{"compound": "monoclinic MoTiZr2C4", "space_group": "C2/m, #12", "method": "r2SCAN", "electronic DOS in a window of about ±0.4 eV centered on the Fermi energy [states/eV per atom]": 0.324}
{"compound": "BaSrPdAg", "space_group": "F-43m", "system": "neutral Ag vacancy, 32-atom cell", "method": "r2SCAN", "electronic DOS in a window of about ±0.4 eV centered on the Fermi energy [states/eV per atom]": 0.541}
{"compound": "tetragonal Pt2Co5Rh", "space_group": "I4/mmm, #139", "system": "neutral vacancy on the Co sublattice (VCo) (next to 6 Co, 4 Pt and 2 Rh), cell size N_atoms = 32", "method": "r2SCAN", "electronic DOS in a window of about ±0.4 eV centered on the Fermi energy [states/eV per atom]": 0.895, "spin polarization P close to the Fermi level [%]": -63.46, "net spin magnetization integrated over the cell [μ_B]": 44.73, "largest atomic spin magnetic moment [μ_B]": 2.126}
{"compound": "rhombohedral Al3MoSc2", "space_group": "R-3m, #166", "system": "neutral Sc-on-Al antisite defect (ScAl), cell size N_atoms = 24", "method": "MS-B86bl", "electronic DOS in a window of about ±0.4 eV centered on the Fermi energy [states/eV per atom]": 0.780}